formula; system; functional; remark; result
extra carbon atom in an interstitial position near the SiO2/SiC(1-100) boundary (4H polytype); in a-SiO2, 1.0 Å from interface 1, nearest neighbours 1 C + 1 O (q = +2) and 1 O (q = -2); r2SCAN; "one site in one model; includes a wider rearrangement of the stack; its rebonding leaves an atom further out short of a bond; the same calculation in HSE06 missed its lab check"; "Hubbard U of the defect level, U_eff, with q = +1 as the middle charge state 1.92 eV; Hubbard U of the defect level, U_eff, with q = 0 as the middle charge state 1.18 eV; Hubbard U of the defect level, U_eff, with q = -1 as the middle charge state 0.66 eV"
Al vacancy in the interfacial region of pseudomorphic Al0.25Ga0.75N on GaN(0001); 6.1 Å into the Al0.25Ga0.75N from interface 2, the N-face (000-1) of GaN against Al0.25Ga0.75N, site bonded to 4 N; r2SCAN; "one site in one model; the defect moves or rebonds away from this site; the same calculation in HSE06 missed its lab check"; Hubbard U of the defect level, U_eff, with q = +3 as the middle charge state 0.90 eV
nitrogen vacancy near the interface of (1-100)-oriented GaN with SiO2; distance from interface 2 into GaN = 1.8 Å, 4 bonds to Ga; TASK; "one site in one model; the defect moves or rebonds away from this site; its rebonding leaves an atom further out short of a bond; not converged with the cell's size; a charge may be bound only by the small cell; the same calculation in HSE06 missed its lab check"; Hubbard U of the defect level, U_eff, with q = +2 as the middle charge state -1.40 eV
interstitial O in the Si4O5N2/Si(001) interface region; 0.1 Å inside a-Si4O5N2 from interface 1, Si coordination number 2 (q = 0) and 2 (q = -2); HISS; "one site in one model; its rebonding leaves an atom further out short of a bond; the same calculation in HSE06 missed its lab check"; Hubbard U of the defect level, U_eff, with q = -1 as the middle charge state -3.32 eV